amorphous In-Ga-O with In:Ga = 2:1, In atom (bonded to 5 O; 3.51 Å from the defect) at interstitial H (charge -1; as H on metal; nearest metals Ga at 1.5 Å, In at 2.5 Å, Ga at 2.6 Å, Ga at 3.1 Å and In at 3.4 Å) by LAK on r2SCAN geometries (remark: such values missed their lab check, which had only other elements; a learned potential made the glass; usually not the lowest form at this charge; includes a lasting rearrangement of the glass) => ¹¹⁵In quadrupolar coupling constant C_Q 293 MHz
amorphous In-Zn-O with In:Zn = 5:1, In atom (neighbours O at 2.14, 2.15, 2.16 and 2.26 Å; H at 1.79 Å; nearest metal Zn at 3.04 Å; 1.79 Å from the defect) at an O vacancy holding one H (charge +1; as H on metal; the missing O was bonded to 4 In; nearest metals In at 2.0 Å, In at 2.4 Å, In at 2.4 Å, In at 2.9 Å and In at 3.4 Å) by HSE06 on r2SCAN geometries (remark: such values missed their lab check, which had only other elements; a learned potential made the glass) => ¹¹⁵In quadrupolar coupling constant C_Q -334 MHz, EFG tensor asymmetry 0.66
amorphous In2O3 (a-In2O3), In atom (neighbours O at 2.16, 2.20, 2.20, 2.20 and 2.21 Å; H at 1.90 Å; nearest metal In at 3.10 Å; 1.9 Å from the defect) at an O vacancy holding one H (charge +1; as H on metal; the missing O was bonded to 4 In; nearest metals In at 2.0 Å, In at 2.1 Å, In at 2.2 Å, In at 2.9 Å and In at 3.5 Å) by HSE06 on r2SCAN geometries (remark: such values missed their lab check, which had only other elements; a learned potential made the glass) => ¹¹⁵In quadrupolar coupling constant C_Q 91 MHz, EFG tensor asymmetry 0.47
amorphous In-Zn-O with In:Zn = 1:1, In atom (bonded to 6 O; 3.99 Å from the defect) at an O vacancy (charge 0; the missing O was bonded to 1 In and 2 Zn; nearest metals Zn at 1.4 Å, Zn at 1.7 Å, In at 1.9 Å, Zn at 3.4 Å and Zn at 3.5 Å) by HSE06 on r2SCAN geometries (remark: such values missed their lab check, which had only other elements; a learned potential made the glass; the sign means little, as η is near 1) => ¹¹⁵In quadrupolar coupling constant C_Q 167 MHz